Calculated properties

Crystal  Space group  System  Method  Remark  Result
Ga6AlSb3As4  Imm2  -  PET-MAD-S 1.6 (machine-learned potential)  -  V/N 25.3 A^3/atom
NbNi8  I4/mmm  -  DFT (PBEsol)  -  mass density 9.423 g/cm^3; ⟨dNN⟩ 2.455 Å; lattice parameter a 7.484 Å; cell length c 3.540 Å; average of the 12 shortest interatomic distances from the Ni site 2.494 Å
TiRuRhIn  F-43m  -  MS1  -  V/N 15.3 A^3/atom
CeCo2Al3  P6/mmm  -  DFT (PBEsol)  -  elastic modulus C12 87.40 GPa; elastic modulus C13 96.15 GPa; elastic modulus C33 222.0 GPa; elastic modulus C44 82.40 GPa; Hill-averaged Poisson ratio 0.293; polycrystalline longitudinal sound velocity 5.868 km s⁻¹
TaNb3Ru2Si4  Cm  -  r2SCAN meta-GGA  -  formation energy -0.66 eV/atom
IrRu  P-3m1  -  DFT-LDA  -  D(E) averaged from about 0.2 eV below to about 0.2 eV above EF 0.940 states/eV per atom
YZrFe2CGe2  Cm  -  DFT (PBEsol)  -  D(E) averaged from about 0.2 eV below to about 0.2 eV above EF 0.524 states/eV per atom
Y5C  R-3m  +2.4% uniaxial deformation along [1-100]  MACE-MPA-0 (machine-learned potential)  -  V/N 28.1 A^3/atom
Ta2PdNiSi4  Pm  -  DFT (PBEsol)  -  V/N 14.4 A^3/atom
Fe3Co4Mn3  P3m1  -  HSE06 hybrid DFT  doubtful: it includes the strain energy of another functional's geometry  formation energy 0.11 eV/atom
Hf3S5Se  Cm  +2.25% shear strain between [010] and [100]  rev-vdW-DF2  -  hole conductivity effective mass (directional harmonic mean) 0.347 m₀; strain energy Es 0.851 meV/atom; shear stress component 0.540 GPa
C2N2S3  Pnma  at 6 GPa  HSE12s  doubtful  electron band mass 0.71 m₀